Calculated properties

- CH₄ adsorbed at the fluorinated (1̄11) face of monoclinic HfO₂, 18.3 F per square nanometre, not dissociated, surface concentration 0.76E14 cm-2: RPA+rSE@PBEsol//r2SCAN+rVV10 (remark: not checked against measurements; the surface is metastable, as it has a lower form) electronic adsorption energy ΔE_ads, exothermic negative -0.17 eV
- gaseous MnH, name: manganese monohydride: B2GP-PLYP-D3(BJ)//ωB97X-D3(BJ) (remark: not checked against measurements; a ground state's spin is unsure) VIE 7.06 eV, adiabatic IP 6.99 eV, electron affinity at the fixed neutral geometry 0.67 eV, adiabatic EA 0.70 eV
- gas-phase reaction Zn(OMe)2 + H2S → Zn(OMe)(SH) + MeOH: ωB97M(2)//PBE0-D3(BJ) (remark: not checked against measurements; the reactants first form a complex; the barrier from the reactants' complex may be much higher) Δ‡H (one step, 298 K, from separated reactants) -17.3 kJ mol⁻¹
- amorphous In-Ga-Zn oxide (In:Ga:Zn = 2:1:1), O atom (bonded to 2 In and 1 Ga; 3.18 Å from the defect) at an O vacancy holding one H (charge +1; as H on metal; the missing O was bonded to 2 In and 2 Zn; nearest metals Zn at 1.8 Å, Zn at 2.0 Å, In at 2.3 Å, In at 2.6 Å and Ga at 3.4 Å): r2SCAN (remark: not checked against measurements; a learned potential made the glass; without the cell's charged background, about 0.2 eV higher per unit of positive charge; with the core hole its sign may differ) initial-state O 1s core-level binding energy shift relative to the O average in the defect-free film -0.03 eV, initial-state O 1s core-level binding energy shift relative to the same atom in the defect-free structure 0.23 eV
- β-Si₃N₄(0001) with 6.0 OH/nm² and 6.0 NH/nm², reaction O-H* + Ru(tmm)(CO)3 → O-Ru(CO)3(tmm·H)* (Ru(tmm)(CO)3 = tricarbonyl(trimethylenemethane)ruthenium) at a full inhibitor layer of (dimethylamino)trimethylsilane (bound by SiMe3(NMe2) + H* → SiC3H9* + C2H7N; 2.0 per nm²), cell footprint 1.50 nm², gas pressure set to 10 Pa: transition-state theory on HSE06-D3(BJ)//r2SCAN+rVV10 (remark: not checked against measurements; no saddle was found; the product can fall back, so it assumes a further step that takes 1 s; the products lie above the transition state; the slab has a lower form; with estimated vibrations) log10 of the net rate per site in s⁻¹ at 150 °C, ignoring competing reactions -36.4, log10 of the net rate per site in s⁻¹ at 250 °C, ignoring competing reactions -32.2, log10 of the net rate per site in s⁻¹ at 350 °C, ignoring competing reactions -29.3
- Hf(OH)₃⁺ + Cl + 2e⁻ channel in electron ionization of gaseous HfCl(OH)₃: ωB97M-V//ωB97X-D3(BJ) (remark: not checked against measurements) thermochemical onset at 0 K 11.79 eV
- RuO₂ adsorbed on the Ru(0001) surface precovered with 7.9 × 10^14 CO/cm², 1.02 nm² of surface per periodic cell: r2SCAN+rVV10//rev-vdW-DF2 (remark: the same calculation in rev-vdW-DF2 missed its lab check on clean surfaces) adsorbate binding energy (negative = attractive) -4.91 eV, shift in adsorption energy vs. the clean surface (positive if weaker) 0.59 eV
- a-SiO₂ with an OH site density of 4.1 sites/nm², reaction O-H* + MoO2Cl2 → O-MoO2Cl* + HCl at a full inhibitor layer of bis(dimethylamino)dimethylsilane (bound by SiMe2(NMe2)2 + H* → SiC4H12N* + C2H7N; 2.1 per nm²), less one molecule per cell,, cell footprint 1.45 nm²: HSE06-D3(BJ)//r2SCAN+rVV10 (remark: not checked against measurements; one patch of a glass that a learned potential made; the reference layer relaxed to a lower form; the slab has a lower form) ΔEr for forming the adsorbed products from the non-interacting reactants -0.07 eV, ΔE_rxn (separated reactants → separated products) 0.20 eV